DFT results

Compound & Symmetry & System & Functional & Remark & Result \\
\hline
Br3 Cl5 Ta1 Y1 & No. 1 & - & SevenNet-l3i5+D3(BJ) (machine-learned potential) & - & bulk modulus 11 GPa \\
As1 Ca1 Sb1 Zn2 & No. 156 & - & MACE-MPA-0 (machine-learned potential) & - & shear modulus (Hill average) 20.93 GPa; Young's modulus (Hill average) 54.89 GPa; elastic constant C11 85.33 GPa; elastic constant C12 32.76 GPa; elastic constant C13 30.13 GPa; elastic constant C33 79.92 GPa \\
thortveitite-type Y$_{2}$Si$_{2}$O$_{7}$ & - & (110) surface plane, 10.7 Å thick film & LDA & doubtful: it includes the strain energy of another functional's geometry & surface energy 1.4 J/m2 \\
pyrite FeS$_{2}$ & - & (001) surface plane, 10.7 Å thick film & PBEsol & doubtful & mean distance to the nearest neighbour 2.160 Å; distance between the film's outermost nuclei 9.180 Å; shortest distance between two atoms 2.111 Å \\